Calculated properties

Within HSE06 hybrid DFT, CdGa10O16 (R3m) is found to have a lattice thermal conductivity along the most conductive direction at 300 K from the Boltzmann transport equation with HSE06 of 8.17 W m-1 K-1 and an increase in lattice thermal conductivity on isotopic purification at 300 K (HSE06) of 0.71 %.

Within r2SCAN+U, CdMn2O4 (I41/amd) is found to have a mass density of 5.66 g/cm^3 and an E_hull (compound itself excluded from the hull) of -20 meV/atom.

MgHfPd (P4/nmm) was studied in r2SCAN meta-GGA, where its shear elastic modulus equals 46 GPa and its modulus of elasticity in tension equals 119 GPa.

Within r2SCAN+U, GdCuO2 (R-3m) is found to have a highest Γ-point phonon frequency without LO–TO splitting of 659 cm⁻¹, a strongest IR peak intensity normalized to the sum of all IR intensities of 63 %, a maximum IR mode intensity of 1349 km/mol per formula unit, a total IR intensity per unit volume of 33.62 km/mol per Å³ and a frequency of the most intense IR-active mode of 298 cm⁻¹.

Cu2AlBS4 (I-4) was studied in BSE on r2SCAN, where its linear dichroism at the S 1s absorption edge equals 0.08 Mb and its Bethe-Salpeter exciton binding energy Eb of the first S 1s absorption peak equals -0.7 eV.

Sc3S4 (I4/mmm) was studied in r2SCAN, at 300 K with vibrations, where its equilibrium volume at 300 K (r2SCAN + phonons) equals 19.92 Å³/atom.

Within r2SCAN+rVV10, NdTh (R-3m) is found to have a ΔHf of 0.05 eV per atom.

HfAu2Zn (Fm-3m) was studied in r2SCAN meta-GGA, where its ΔHf equals -0.46 eV per atom.

Ba2GeTe2S2 (P21/m) was studied in HSE06 hybrid DFT, where its calculated direct band gap equals 1.78 eV.

Within r2SCAN, from the optical spectrum, ScHfPt6 (P63/mmc) is found to have a plasma frequency of the conduction electrons of 3.65 eV.

Within Boltzmann equation in r2SCAN, ZnGeAsP (I212121) is found to have a proportion of κL due to wave-like phonon tunnelling at 300 K (Boltzmann equation, r2SCAN) of 0.43 %, a κL anisotropy (max/min) at 300 K from the r²SCAN phonon BTE of 1.05, a lattice contribution to the thermal conductivity along the least conducting axis at 300 K, calculated by solving the BTE with the r²SCAN functional of 22.28 W m-1 K-1, a mean fractional phonon linewidth at T = 300 K from r²SCAN Boltzmann transport calculations of 0.74 % and an average lattice thermal conductivity at 300 K (r2SCAN) of 22.66 W m-1 K-1.

Within r2SCAN meta-GGA, wolframite-type magnesium tungsten oxide (P2/c) is found to have a mass density of 6.89 g/cm^3, an E_hull (compound itself excluded from the hull) of -99 meV/atom and a cohesive energy per atom of 6.16 eV per atom. Experiment gives MgWO4 (P2/c) a density of 6.89 g/cm³.

Within strained cells' levels (r2SCAN, without spin-orbit coupling), 2H β-gallium(II) selenide is found to have a hole deformation potential of 3.4 eV.

Within r2SCAN meta-GGA, NaSi2N3 (Cmc21) is found to have a LTC in the direction of easiest heat flow at 300 K from the phonon Boltzmann equation at the r2SCAN level of 42.20 W m-1 K-1.

Within derived from AMSET without the carriers' screening of phonons (r2SCAN's bands fitted to HSE06's, with spin-orbit coupling), and from the phonons' Boltzmann equation (r2SCAN), Hf2ZrN4 (C2/m) (temperature: 300) is found to have an n-type zT_max at 600 K with κ_lat extrapolated from 300 K of 0.063.

Within r2SCAN meta-GGA, Zr2B (R-3m) is found to have a shear elastic modulus of 65 GPa and a modulus of elasticity in tension of 166 GPa.

CaZr(AsO4)2 (I-4m2) was studied in r2SCAN meta-GGA, where its electronic dielectric permittivity εel (r2SCAN meta-GGA) equals 3.63.

Sc5CN4 (I4/m) was studied in r2SCAN meta-GGA, where its ΔHf equals -1.76 eV per atom.

Within r2SCAN+U, BaMg2Sb2 (P-3m1) is found to have a magnetic moment per atom of 0.00 μ_B/atom.

Within r2SCAN with the coupling to phonons, Ca2RhAl3 (P63/mmc) is found to have a Sommerfeld coefficient γ (r2SCAN, SOC-corrected where applicable) of 9.33 mJ/(mol K²).

Within anisotropic Eliashberg theory in r2SCAN, Sc5O7 (C2/m) (spin-orbit: if heavy) is found to have a superconducting transition temperature from anisotropic Eliashberg theory in r2SCAN, including any correction for spin-orbit coupling of 1.4 K.

Sr6CaZr(BO3)6 (R-3) was studied in harmonic phonons in HSE06 (as a correction to r2SCAN's), where its ⟨ωph⟩ (HSE06) equals 467 cm⁻¹, its ZPE (HSE06) equals 86.9 meV/atom, its minimum phonon frequency over cell-doubling q-points from HSE06 (negative values denote imaginary frequencies) equals 54 cm⁻¹, its upper limit of the phonon spectrum calculated with HSE06 equals 1410 cm⁻¹, its per-axis RMS thermal displacement of Sr atoms at 0 K from HSE06 equals 0.0429 angstrom and its ⟨F⟩_Sr (HSE06) equals 105.6 N/m.

Tb3Ga8 (107) (Immm) was studied in r2SCAN meta-GGA, where its γ_surf equals 0.93 J/m².

Bi6WO12 (R-3) was studied in r2SCAN+rVV10, where its mean atomic volume equals 15.2 Å³/atom.